DFT results

Al at the coincidence interface of Ir(111) with Al-terminated α-Al2O3(0001), most stable site, one solute atom per 0.77 nm², matched at 3:1 surface cells, rotated by 30°, Al2O3 strained by -1.1% and -1.1% by r2SCAN (remark: an idealized interface, with no sites tried inside the Al2O3) -> nearest O neighbor distance of the Al solute 1.82 Å, nearest Ir neighbor distance of the Al solute 2.46 Å, net atomic charge of the Al solute (Bader) 2.46 e, Al solute Voronoi volume 9.9 Å^3